First-principles data

PBE0 gives triclinic GaBAl<sub>6</sub>P<sub>8</sub> (P1) (remark: doubtful: it includes the strain energy of another functional's geometry) a mixing enthalpy with respect to Cc GaAl<sub>3</sub>P<sub>4</sub> and Cc BAl<sub>3</sub>P<sub>4</sub> of 5.739 meV per atom.